DFT results

Task: estimate the r2SCAN ΔSCF on r2SCAN+rVV10 geometries result for an O atom (bonded to N and Si of the surface) of adsorbed atomic O on β-Si3N4(10-10) surface with 4.5 NH2 and 4.5 NH groups per nm² (at a coverage of 0.76/nm²) (remark: not checked against measurements; at best metastable, as a reacted form is lower; a bond of the surface opens; less sure, as electrons probably drifted into a level that the hole pulls down).
Answer: core-level O 1s binding-energy shift (relative to O bonded to 2 H in gaseous H2O) -3.47 eV and final-state (screening) part of the O 1s shift (relative to O bonded to 2 H in gaseous H2O) -3.64 eV

Task: estimate the HSE06 ΔSCF on r2SCAN geometries result for an O atom (neighbours Ga at 1.82 Å (which has 4 O), Ga at 1.83 Å (4 O), Zn at 1.96 Å (4 O)) in a-GaZnO (Ga:Zn = 1:1) (defect-free, melt-quenched sample 3) (remark: not checked against measurements; a learned potential made the glass).
Answer: core-level O 1s binding-energy shift (relative to its element's mean in the defect-free film) 0.07 eV

Task: estimate the r2SCAN ΔSCF on HSE06 geometries result for an O atom (bonded to 1 Si at 1.66 Å and 1 Al at 1.70 Å with an angle of 148°; 3.3 Å from the defect's centre; 1.2 Å into the amorphous Al2SiO5 from the interface at the N face (000-1) of GaN) at an N dangling bond (backed by three Ga) with O in place of the N (charge 0; 1.2 Å into the GaN from the interface at the N face (000-1) of GaN) in a stack of (0001) GaN capped with Al2SiO5 (remark: atoms' shifts narrowly missed their lab check; one small model of the interface).
Answer: core-level O 1s binding-energy shift (relative to the same atom without the defect) -0.07 eV

Task: estimate the PBEsol ΔSCF on r2SCAN geometries result for an O atom (bonded to 2 Si at 1.64 to 1.76 Å and 1 Ti at 2.17 Å; 3.0 Å from the defect's centre; 2.1 Å into the amorphous SiO2 from the electrode's outer plane) at H on O's site (2.0 Å into the amorphous SiO2 from the electrode's outer plane) in a stack of amorphous SiO2 between TiN(001) electrodes with 1.7 more O per nm² (remark: atoms' shifts narrowly missed their lab check; one small model of the interface).
Answer: core-level O 1s binding-energy shift (relative to the same atom without the defect) -0.74 eV, initial-state part of the O 1s shift (relative to the same atom without the defect) -0.37 eV and final-state (screening) part of the O 1s shift (relative to the same atom without the defect) -0.37 eV